Calculated properties

* α-cristobalite SiO2(101) with 4.9 single silanols per nm², band of the bend of CH bonded to two C (the 4th highest in wavenumber of 8 such; 2 modes per cell) at the reacting site after the step O-H* + SiPh(OMe)3 → O-SiPh(OMe)2* + MeOH, 1.6 nm² cell: r2SCAN+rVV10 (remark: such values missed their lab check in r2SCAN+rVV10; the product may have lower forms) ω_harm (intensity-weighted mean) 1016 cm-1, ω_harm (D in place of H) 837 cm-1